Computed values

crystal  symmetry  system  functional  remark  result
MgSc$_6$C$_2$O$_6$  Fmmm, #69  -  r2SCAN  -  elastic shear modulus 113 GPa; modulus of elasticity 275 GPa
PtGe$_2$ (platinum digermanide)  Cmce, #64  -  r2SCAN  -  ΔH$_f$ -0.29 eV atom⁻¹
Mg$_5$Zn$_2$AlSbTe$_7$  Pmm2, #25  carriers: holes  HSE06  or more  largest eigenvalue of the HSE06 hole effective mass tensor 50 m_0
Zr$_2$MoC$_3$  P6$_3$/mmc, #194  -  r2SCAN  -  average volume per atom 11.9 Å³/atom
BaSrLaInO$_5$  Pnma, #62  -  r2SCAN  -  ΔH$_f$ -2.81 eV atom⁻¹
monazite-type LaAsO4  P21/c  -  HSE06  -  average volume per atom 13.9 Å³/atom
SrBePF  P4/nmm, #129  -  HSE06  or more  largest eigenvalue of the HSE06 hole effective mass tensor 50 m_0
CuCdGeO4  Pnma  -  HSE06  -  calculated bandgap 3.07 eV
Ca3Sc9O16  Pm  -  r2SCAN  -  ΔH$_f$ -3.65 eV atom⁻¹
VS (vanadium(II) sulfide)  Pmmn, #59  -  PBEsol  -  net magnetization 0.00 Bohr magnetons per atom
LiSbSe$_2$  Fd-3m, #227  -  r2SCAN+rVV10  -  ΔH$_f$ -0.71 eV atom⁻¹
(111)-oriented NiZnP surface  P4/nmm, #129  spin-restricted  r2SCAN  -  vacuum work function 4.72 eV
(10-17)-oriented ordered SrLaScGe$_{0.5}$Si$_{0.5}$O$_6$ surface  R3, #146  -  r2SCAN  -  surface formation energy 1.20 J m-2
CaIr$_2$Si$_2$  I4/mmm, #139  -  r2SCAN  -  net magnetization 0.00 Bohr magnetons per atom
RbGaGe$_4$Se$_{10}$  P-1, #2  -  r2SCAN+rVV10  -  calculated density 4.19 g/cm³; signed distance to the hull of all other phases (positive above) 31 meV atom⁻¹; E$_{coh}$ 3.44 eV atom⁻¹
Be$_4$MoN$_4$  P6$_3$mc, #186  start: r²SCAN  G0W0 from r2SCAN  -  lowest direct E$_g$^QP (G0W0 from r2SCAN) 2.34 eV; minimum direct gap minus fundamental gap from G0W0 on top of r2SCAN 0.08 eV
Th8Au9In7  F-43m  -  r2SCAN  -  average volume per atom 27.1 Å³/atom
Rb$_2$Sr$_8$Te$_9$  R-3m, #166  -  G0W0 from r2SCAN (with r2SCAN's spin-orbit coupling added)  -  calculated lowest direct G₀W₀ quasiparticle gap including SOC 2.73 eV; calculated direct QP gap minus fundamental QP gap (G_0W_0, SOC included) 0.00 eV
Sc$_2$SiTe  R-3m, #166  -  HSE06  -  calculated bandgap 0.00 eV
Ba$_3$Y$_2$O$_5$Cl$_2$  I4/mmm, #139  -  r2SCAN  -  net magnetization 0.00 Bohr magnetons per atom
HfOS (hafnium oxysulfide)  P2$_1$3, #198  (110) surface plane  r2SCAN+rVV10  -  surface formation energy 1.24 J m-2
CsYScThTe$_2$  P4mm, #99  -  r2SCAN  -  elastic shear modulus 26 GPa; modulus of elasticity 64 GPa
Cs3AlO3  C2/m  -  G0W0 from r2SCAN  -  lowest direct E$_g$^QP (G0W0 from r2SCAN) 5.24 eV; minimum direct gap minus fundamental gap from G0W0 on top of r2SCAN 0.14 eV
AgNb2Se4  R-3m  -  r2SCAN+rVV10  -  incompressibility 60 GPa
(0001)-oriented Ni$_6$Cu$_3$InGa$_2$ surface  P-3m1, #164  slab: large  r2SCAN  -  r²SCAN ΔE$_{ads}$(C) 4.50 eV; CH$_3$ adsorption energy (r2SCAN) 1.04 eV; E$_{ads}$(C) − E$_{ads}$(CH$_3$) (r²SCAN) 3.47 eV
LaInN$_2$  R-3m, #166  -  r2SCAN  -  average volume per atom 15.4 Å³/atom
Y$_2$(CO$_3$)$_3$ (diyttrium tricarbonate)  Amm2, #38  (120) surface plane  r2SCAN  -  surface formation energy 0.83 J m-2
LiGd$_2$SiB$_3$O$_{10}$  P2$_1$, #4  -  r2SCAN+U ΔSCF  -  Stokes shift of the Ce³⁺ emission 0.20 eV
shandite Ni$_3$Sn$_2$S$_2$  -  -  r2SCAN  -  ΔH$_f$ -0.39 eV atom⁻¹
TiMnFe$_2$Ni$_4$Sb$_4$  P-42m, #111  -  r2SCAN  -  elastic shear modulus 56 GPa; modulus of elasticity 147 GPa
La$_4$Cu$_3$RhO$_{12}$  P2$_1$/c, #14  -  r2SCAN  -  calculated density 7.26 g/cm³; signed distance to the hull of all other phases (positive above) 8 meV atom⁻¹; E$_{coh}$ 5.64 eV atom⁻¹
(112)-oriented ordered Na$_3$Sb$_{0.5}$P$_{0.5}$ surface  I4$_1$/amd, #141  -  r2SCAN  -  ionization potential 2.66 eV